Relaxed structures from a DFT study of the gas-phase protolysis HfCl2I2 + HI → HfClI3 + HCl

They can include metastable forms and fragments. Learned potentials proposed many of the starting structures.

A free molecule (2 Cl, 1 Hf and 2 I atoms, singlet), relaxed in ωB97X-D3(BJ):
5
pbc="F F F"
Hf -0.063 0.039 0.019
Cl -0.361 2.329 -0.036
Cl -2.036 -0.972 0.666
I 0.61 -0.821 -2.39
I 1.85 -0.574 1.741
